## NaCaCuF₆ [No. 163]
r2SCAN results
field gradient Vzz (Na): 0.41 ×10²¹ V/m²
field gradient's asymmetry (Na): 0.00
quadrupole coupling size (Na): 1.03 MHz
highest NQR line (Na): 0.513 MHz
field gradient Vzz (Ca): 3.44 ×10²¹ V/m²
field gradient's asymmetry (Ca): 0.00

## C₂₀H₂₆Cl₄F₂N₈P₄ [No. 2]
r²SCAN+rVV10 results
energy above hull: 226 meV/atom
cohesive energy: 4.55 eV/atom
density: 1.72 g/cm³

## Ca₃MnTa₃N₈ [No. 166]
r2SCAN results
resistivity times mean free path along worst axis: 64.0 ×10⁻¹⁶ Ω m²

## Co28Al [I-43m]
r2SCAN results
field gradient Vzz (Al): 0.00 ×10²¹ V/m²

## La2YNi9 [R-3m]
r2SCAN results
net moment: 0.00 μB/atom

## Y₁₂Co₅Ge [No. 71]
r2SCAN results
nearest neighbours (Co–Co): 2.16 Å
nearest neighbours (Y–Co): 2.76 Å
nearest neighbours (Y–Ge): 3.33 Å

## sodium bifluoride [No. 58]
r2SCAN results
field gradient Vzz (Na): -0.184 ×10²¹ V/m²
field gradient's asymmetry (Na): 0.95
quadrupole coupling size (Na): 0.462 MHz
highest NQR line (Na): 0.263 MHz
field gradient Vzz (H): 0.81 ×10²¹ V/m²
field gradient's asymmetry (H): 0.06

## Ti₂CrSi₂ [No. 127]
r2SCAN results
resistivity times mean free path along worst axis: 24.2 ×10⁻¹⁶ Ω m²
spin polarisation of current: 0.0 %

## MoCuAl2 [P4/mmm]
r2SCAN results
bulk modulus: 161 GPa

## Sc₄Ir₃Pt [No. 123]
r2SCAN results
absorption of a small sphere in water (400 to 700 nm): 24 μm²/μm³
absorption of a small sphere in water (700 to 1350 nm): 3.7 μm²/μm³

## Cs₂Mn₃S₄ [No. 72]
r²SCAN+rVV10 results
mean Bader basin volume (Cs): 34.4 Å³
mean Bader basin volume (Mn): 13.4 Å³
mean Bader basin volume (S): 30.7 Å³

## La₂MgSn₂ [No. 127]
r2SCAN results
colour CIELAB (L*): 75
colour CIELAB (a*): 2
colour CIELAB (b*): 0.00
colour CIELAB (C*): 2

## CuFeF₅ [No. 2]
r²SCAN+U results
energy above hull: 30 meV/atom
density: 3.96 g/cm³

## antimony sulfoiodide [No. 62]
r²SCAN+rVV10 shifted to the HSE06 gap results
refractive index at long wavelengths: 2.94
electronic permittivity: 8.67
refractive index at 589 nm: 3.47
birefringence at long wavelengths: 0.426
birefringence at 589 nm: 0.642
onset of direct absorption at 1 per μm: 2.29 eV
experiment: SbSI (phase not stated): refractive index = 3.2 (single crystal, middle principal value, typical value), electronic permittivity = 10 (along c, 295 K)

## Ba2Au3Sb [Fmmm]
r2SCAN results
mean Bader basin volume (Ba): 27.1 Å³
mean Bader basin volume (Au): 30.4 Å³
mean Bader basin volume (Sb): 34.6 Å³

## YbPtSn [P-62m]
r2SCAN results
width of hyperbolic range: 0.00 eV
mean interband ε2 from 800 to 2500 nm: 31